Calculated properties

* rhombohedral La<sub>2</sub>IrAgSb<sub>2</sub> (R3m), (11-20) surface, thickness t = 7.1 Å: GGA-PBE calculated bandgap 0.38 eV
* ZnPbO2, sheet: DFT-LDA calculated bandgap 1.74 eV
* beta-zinc pyrovanadate (C2/m), (110) surface, thickness t = 5.0 Å: PW91 calculated bandgap 2.42 eV
* triclinic GeCO<sub>4</sub> (P1): GGA-PBEsol calculated bandgap 4.13 eV